DFT results

| Formula | System | Theory | Average bond length for the stretching mode [angstrom] |
|---|---|---|---|
| (101)-oriented alpha-cristobalite SiO2 with 4.9 Q3 Si-OH surface sites per nm² | band of the C-C stretch of CH bonded to two C and Hf (the lower in wavenumber of 2 such; one mode per cell) at the reacting site before the step O-Hf(C5H5)(OH)2* + H2O → O-Hf(OH)3* + CpH (earlier: HfCp(NMe2)3 binds at O-H and loses NMe2 as HNMe2, then H2O replaces the grafted group's NMe2 with OH, releasing HNMe2 (twice)), 1.6 nm² supercell | DFT (PBEsol) | 1.420 |